Within PBEsol+DMFT, Co2NiIn3 (#139) (ordering with I4/mmm symmetry, 67% of pairs unlike) is found to have a largest lasting moment of a d shell in the paramagnet of 0.474 μB, a largest instantaneous moment of a d shell of 1.414 μB and a mass enhancement of the quasiparticles of 1.767.
CoNiMn2 (#187) (keeping the CoNiPt2 lattice) was studied in PBEsol+DMFT, where its largest lasting moment of a d shell in the paramagnet equals 3.606 μB and its largest instantaneous moment of a d shell equals 3.749 μB.